Computed values

1. bare ruthenium(0001), reaction HfCp(OMe)3 → C8H13HfO3* + H* (by C-H scission; HfCp(OMe)3 = (cyclopentadienyl)trimethoxohafnium) at a full inhibitor layer of aniline (bound by aniline → C6H6N* + ½ H2; 1.9 per nm²), 10 Pa gas pressure, 1.57 nm² cell: transition-state theory on r²SCAN+rVV10 (remark: not checked against measurements; assumes that the H is carried off; with estimated vibrations) log10 of the net turnover frequency in s⁻¹ at 150 °C, neglecting competing reactions 3.5, log10 of the net turnover frequency in s⁻¹ at 250 °C, neglecting competing reactions 1.7, log10 of the net turnover frequency in s⁻¹ at 350 °C, neglecting competing reactions 0.5
2. amorphous Si₃N₄ with surface densities of 4.3 NH₂ and 4.3 NH per nm², reaction [C2H3O2]* + Ti(NMe2)4 → NMe2* + [C2H3O2]Ti(NMe2)3 (Ti(NMe2)4 = tetrakis(dimethylamido)titanium) at a full inhibitor layer of acetic acid (bound by AcOH + NH2* → C2H3O2* + NH3; 4.3 per nm²), 10 Pa gas pressure, 1.16 nm² cell: transition-state theory on HSE06-D3(BJ)//r²SCAN+rVV10 (remark: not checked against measurements; its edge-sharing tetrahedra may be unusually reactive; one patch of a glass that a learned potential made; the slab has a lower form; with estimated vibrations) log10 of the net turnover frequency in s⁻¹ at 150 °C, neglecting competing reactions -31.9, log10 of the net turnover frequency in s⁻¹ at 250 °C, neglecting competing reactions -26.7, log10 of the net turnover frequency in s⁻¹ at 350 °C, neglecting competing reactions -23.2
3. amorphous Al₂O₃ with 7.2 OH/nm², reaction O-H* + AlMe3 → O-AlMe2* + CH4 (AlMe3 = trimethylaluminium) at a full inhibitor layer of bis(dimethylamino)dimethylsilane (bound by SiMe2(NMe2)2 + H* → SiC4H12N* + C2H7N; 1.8 per nm²), less one molecule per cell,, 10 Pa gas pressure, 1.11 nm² cell: transition-state theory on r²SCAN+rVV10 (remark: not checked against measurements; one patch of a glass that a learned potential made; the slab has a lower form; with estimated vibrations) log10 of the net turnover frequency in s⁻¹ at 150 °C, neglecting competing reactions 4.0, log10 of the net turnover frequency in s⁻¹ at 250 °C, neglecting competing reactions 4.4, log10 of the net turnover frequency in s⁻¹ at 350 °C, neglecting competing reactions 4.4
4. TiN (100), bare, reaction benzaldehyde → C7H5O* + H* (by C-H scission, on the surface's metal atoms), 10 Pa gas pressure, 1.16 nm² cell: transition-state theory on r²SCAN+rVV10 (remark: this method missed its lab check on sticking probabilities; assumes that the H is carried off; the product is barely a minimum) log10 of the net turnover frequency in s⁻¹ at 150 °C, neglecting competing reactions -8.4, log10 of the net turnover frequency in s⁻¹ at 250 °C, neglecting competing reactions -4.2, log10 of the net turnover frequency in s⁻¹ at 350 °C, neglecting competing reactions -1.3, log10 of the net turnover frequency in s⁻¹ at 450 °C, neglecting competing reactions 0.7